{"compound": "Co4TaTi5", "space_group": "P4/mmm", "method": "r²SCAN", "plasma frequency ω_p [eV]": 3.65, "√⟨v_F²⟩ [×10⁵ m/s]": 3.30, "λ × ρ_0 [×10⁻¹⁶ Ω m²]": 13.4, "lowest free-carrier plasma energy [eV]": 2.71, "highest plasma frequency ω_p in any direction [eV]": 4.04, "ρλ along the most favorable axis [×10⁻¹⁶ Ω m²]": 11.2}
{"compound": "NaAgFeBr5", "space_group": "C2/c", "method": "r2SCAN+U+rVV10", "conduction-band effective mass [m_0]": 10.00}
{"compound": "Ba2Mg5Zn3", "space_group": "Ibam", "method": "r²SCAN", "mean atoms-in-molecules (AIM) charge on Ba [e]": 1.14, "mean atoms-in-molecules (AIM) charge on Mg [e]": 0.75, "mean atoms-in-molecules (AIM) charge on Zn [e]": -2.01}
{"compound": "Al3GaSc6", "space_group": "P21/m", "method": "r²SCAN", "3d orbital population per Sc atom (occupied states)": 1.9, "normalized first moment of the occupied Sc 3d projected density of states about E_F [eV]": -1.41, "4s orbital population per Ga atom (occupied states)": 1.3, "normalized first moment of the occupied Ga 4s projected density of states about E_F [eV]": -6.60, "4p orbital population per Ga atom (occupied states)": 2.6, "normalized first moment of the occupied Ga 4p projected density of states about E_F [eV]": -2.23}
{"compound": "HgGdKSe3", "space_group": "Cmcm", "method": "r2SCAN+rVV10", "E_f [eV/atom]": -1.40}
{"compound": "CrMo5W6", "space_group": "P-1", "method": "r²SCAN", "average volume per atom [Å3/atom]": 15.5}
{"compound": "Ti2NpK3O8", "space_group": "P-3m1", "method": "r2SCAN+U", "absolute local spin moment on Np including SOC [Bohr magnetons]": 1.71, "total spin magnetic moment with spin-orbit coupling [μB per formula unit]": 1.90}
{"compound": "V2O3F", "space_group": "Cmcm", "method": "r2SCAN+U", "shear modulus G [GPa]": 60.7, "Young's modulus [GPa]": 159, "Poisson coefficient": 0.31, "density [g/cm³]": 4.32, "K [GPa]": 114, "Ranganathan–Ostoja-Starzewski anisotropy index": 3.3, "expt.": "V2O3F (rutile, P42/mnm): density = 4.57 g/cm³ (X-ray density, X-ray cell)"}
{"compound": "Bi2MgSrBa", "space_group": "Cmc21", "method": "r2SCAN+rVV10", "m_h* along c [m_0]": 0.15, "hole mass along the a-axis [m_0]": 0.79, "hole effective mass along the b axis [m_0]": 1.0}
{"compound": "NiSbF5", "space_group": "P-1", "method": "r2SCAN+U shifted to the HSE06 gap", "energy at which direct absorption first reaches 1 per micrometre [eV]": 5.46, "theoretical onset energy in excess of the band gap E_g [eV]": 0.10, "energy at which direct absorption first reaches 10 per micrometre [eV]": 6.14, "α_dir(589 nm) [per μm]": 0.00, "η_max of an ideal 0.5 μm thick solar cell (direct transitions only) [%]": 0.0}
{"compound": "Pt8Y2As", "space_group": "Amm2", "method": "r²SCAN", "mean atoms-in-molecules (AIM) charge on Y [e]": 1.94, "mean atoms-in-molecules (AIM) charge on Pt [e]": -0.52, "mean atoms-in-molecules (AIM) charge on As [e]": 0.28}
{"compound": "Ga5IrCo4", "space_group": "P4/mmm", "method": "r²SCAN", "density of states at the Fermi energy including spin-orbit interaction [per eV per atom]": 0.28}
{"compound": "Pd6Sc2B", "space_group": "R-3m", "method": "r²SCAN", "lightness in the CIE L*a*b* color space": 81, "CIE a*": -4, "CIELAB b*": 0.00, "chroma C*": 4}
{"compound": "Zn3Rh2Sr", "space_group": "Cmcm", "method": "r²SCAN", "absorption cross section per particle volume (C_abs/V) for a small sphere immersed in water, 400 to 700 nm [μm²/μm³]": 24, "absorption cross section per particle volume (C_abs/V) for a small sphere immersed in water, 700 to 1350 nm [μm²/μm³]": 5.6}
{"compound": "TmPbTlCl6", "space_group": "P-31c", "method": "r2SCAN+rVV10 shifted to the HSE06 gap", "remark": "4f levels left out", "energy at which direct absorption first reaches 1 per micrometre [eV]": 5.02, "theoretical onset energy in excess of the band gap E_g [eV]": 0.04, "energy at which direct absorption first reaches 10 per micrometre [eV]": 5.48, "α_dir(589 nm) [per μm]": 0.00, "η_max of an ideal 0.5 μm thick solar cell (direct transitions only) [%]": 0.0}
{"compound": "NpBa2Cs2O6", "space_group": "C2/m", "method": "r²SCAN", "absolute local spin moment on Np including SOC [Bohr magnetons]": 0.96, "total spin magnetic moment with spin-orbit coupling [μB per formula unit]": 0.95}
{"compound": "iron diselenide", "space_group": "Cmce", "method": "r2SCAN+rVV10", "d_NN(Fe–Se) [Å]": 2.40}
{"compound": "FeAsO4", "space_group": "P6422", "method": "r2SCAN+U shifted to the HSE06 gap", "real part of the refractive index at 589 nm with the electric field perpendicular to c": 1.70, "refractive index along the c axis at 589 nm": 1.71}
{"compound": "BaPu(BO3)2", "space_group": "R-3", "method": "HSE06", "theoretical E_g [eV]": 2.90}
{"compound": "Ba2HfIrO6", "space_group": "R-3m", "method": "HSE06", "theoretical E_g [eV]": 0.87}
{"compound": "InZn2Pd5", "space_group": "Pbam", "method": "r²SCAN", "Zn-site V_zz [×10²¹ V/m²]": 1.38, "(V_xx − V_yy)/V_zz at the Zn site": 0.51, "Zn quadrupolar coupling constant C_Q (absolute value) [MHz]": 4.07, "position of the highest-frequency peak in the zinc NQR spectrum [MHz]": 1.17, "In-site V_zz [×10²¹ V/m²]": -8.03, "(V_xx − V_yy)/V_zz at the In site": 0.61}
{"compound": "Sr2CuAl2", "space_group": "Immm", "method": "r²SCAN", "D(E_F) [per eV per atom]": 0.60}
{"compound": "Bi4P6Se18", "space_group": "P-1", "method": "r²SCAN", "E_g (r2SCAN, no SOC) [eV]": 1.66}
{"compound": "Au3K2FrSb2", "space_group": "R-3m", "method": "r²SCAN", "E_g (r2SCAN, no SOC) [eV]": 1.11}